First-principles data

Compound	Space group	Method	Result
BiTe	P-3m1, No. 164	r2SCAN+rVV10	mean energy of the filled tellurium 5p states measured from the Fermi level -3.00 eV
LaMnCoC2	I-4m2	DFT (r2SCAN)	mean energy of the filled cobalt 3d states measured from the Fermi level -2.51 eV; C 2p electron count per atom (filled states) 3.3; mean energy of the filled carbon 2p states measured from the Fermi level -4.20 eV
MgSn3Te4	P4/mmm	r2SCAN+rVV10	mean energy of the filled tellurium 5p states measured from the Fermi level -3.37 eV
Y4SnBi3	Pm-3m, No. 221	r2SCAN+rVV10	mean energy of the filled bismuth 6s states measured from the Fermi level -10.49 eV; Bi 6p electron count per atom (filled states) 3.8; mean energy of the filled bismuth 6p states measured from the Fermi level -1.94 eV
Hf4C2SeS	P-6m2, No. 187	DFT (r2SCAN)	mean energy of the filled sulfur 3p states measured from the Fermi level -5.66 eV
Y6Bi5Se	C2/m	r2SCAN+rVV10	mean energy of the filled selenium 4p states measured from the Fermi level -4.68 eV
La4AsPTe2	P2/m, No. 10	r2SCAN+rVV10	mean energy of the filled tellurium 5p states measured from the Fermi level -3.57 eV
B2 USb	-	r2SCAN+rVV10	mean energy of the filled antimony 5p states measured from the Fermi level -2.60 eV
ScGeTe3	P21/m, No. 11	r2SCAN+rVV10	mean energy of the filled tellurium 5s states measured from the Fermi level -10.76 eV; Te 5p electron count per atom (filled states) 4.4; mean energy of the filled tellurium 5p states measured from the Fermi level -2.22 eV
CsCe2NiS5	Immm	DFT (r2SCAN)	mean energy of the filled nickel 3d states measured from the Fermi level -2.84 eV; S 3p electron count per atom (filled states) 4.7; mean energy of the filled sulfur 3p states measured from the Fermi level -2.66 eV
Ti2SbSe6	C2/m, No. 12	r2SCAN+rVV10	mean energy of the filled selenium 4p states measured from the Fermi level -2.72 eV
La6GeSb2S3	C2/m, No. 12	r2SCAN+rVV10	mean energy of the filled germanium 4p states measured from the Fermi level -1.25 eV; Sb 5s electron count per atom (filled states) 1.4; mean energy of the filled antimony 5s states measured from the Fermi level -9.05 eV; Sb 5p electron count per atom (filled states) 3.6; mean energy of the filled antimony 5p states measured from the Fermi level -2.21 eV; S 3p electron count per atom (filled states) 4.6
GeSbS	C2/m, No. 12	r2SCAN+rVV10	mean energy of the filled antimony 5p states measured from the Fermi level -2.44 eV; S 3p electron count per atom (filled states) 4.5; mean energy of the filled sulfur 3p states measured from the Fermi level -3.30 eV
PbCr3S5	C2/m, No. 12	DFT (r2SCAN)	mean energy of the filled sulfur 3p states measured from the Fermi level -4.21 eV
TiInBi	Ima2, No. 46	DFT (r2SCAN)	mean energy of the filled bismuth 6s states measured from the Fermi level -10.95 eV; Bi 6p electron count per atom (filled states) 3.3; mean energy of the filled bismuth 6p states measured from the Fermi level -2.82 eV
GaVS2	P-6m2, No. 187	DFT (r2SCAN)	mean energy of the filled sulfur 3p states measured from the Fermi level -4.09 eV
Y4Bi2AsP	P2/m, No. 10	r2SCAN+rVV10	mean energy of the filled arsenic 4s states measured from the Fermi level -10.76 eV; As 4p electron count per atom (filled states) 4.0; mean energy of the filled arsenic 4p states measured from the Fermi level -2.74 eV; P 3p electron count per atom (filled states) 4.0; mean energy of the filled phosphorus 3p states measured from the Fermi level -2.81 eV
Ba4LaSe5	I4/mmm, No. 139	r2SCAN+rVV10	mean energy of the filled selenium 4p states measured from the Fermi level -3.56 eV
CsPtUSe3	Cmcm, No. 63	r2SCAN+rVV10	mean energy of the filled uranium 5f states measured from the Fermi level -0.80 eV; Se 4p electron count per atom (filled states) 4.4; mean energy of the filled selenium 4p states measured from the Fermi level -3.20 eV
Ag3AsSe4	I-42m, No. 121	r2SCAN+rVV10	mean energy of the filled selenium 4p states measured from the Fermi level -3.10 eV
CrSb2S6	C2/m, No. 12	r2SCAN+rVV10	mean energy of the filled sulfur 3p states measured from the Fermi level -3.40 eV
LaNi2GeAs	P4/nmm, No. 129	DFT (r2SCAN)	mean energy of the filled arsenic 4p states measured from the Fermi level -3.99 eV
ordered SnTe0.5S0.5	R-3m, No. 166	r2SCAN+rVV10	mean energy of the filled tellurium 5p states measured from the Fermi level -3.41 eV; S 3p electron count per atom (filled states) 4.6; mean energy of the filled sulfur 3p states measured from the Fermi level -3.98 eV
La2CuBi4	P-4m2, No. 115	r2SCAN+rVV10	mean energy of the filled bismuth 6s states measured from the Fermi level -10.59 eV; Bi 6p electron count per atom (filled states) 3.4; mean energy of the filled bismuth 6p states measured from the Fermi level -2.14 eV